Computed values

When La2Lu2Co2Sn5 (Cm) is calculated with PET-OMat-S (machine-learned potential), the volume is 24.5 Å³ per atom. When Zr3MoZn2 (Cmmm) is calculated with GGA-PBEsol, the volume is 18.0 Å³ per atom. When substitutional Pb on the Zn site in ilmenite-type ZnGeO3 (R-3) (1 in 8) is calculated with GGA-PBEsol, the calculated widest gap near the Fermi level is 1.318 eV and the calculated gap between filled and empty levels is 1.318 eV. When the MgTaPt2 (110) surface (P4/mmm) (10.1 Å film) is calculated with rev-vdW-DF2, the work function is 4.72 eV.